Ba4InSnSb2O12(11-26) surface [R-3m] / PBEsol / work function Φ 3.53 eV
Mo2B(310) surface [I4/m] / r2SCAN / work function Φ 4.43 eV